Calculations on an O atom (bonded to 2 In and 1 Ga; 2.88 Å from the defect) at an O vacancy holding one H (charge -1; as H on metal; the missing O was bonded to 3 In and 1 Ga; nearest metals In at 1.6 Å, In at 1.8 Å, In at 2.2 Å, Zn at 3.5 Å and Ga at 3.6 Å) in am-InGaZnO4 with r²SCAN (remark: such values missed their lab check; a learned potential made the glass; metals trap two of the electrons, and in HSE06 such forms are almost never as stable as charge +1) yield a C_Q(¹⁷O) of 4.06 MHz and a ηQ of 0.15.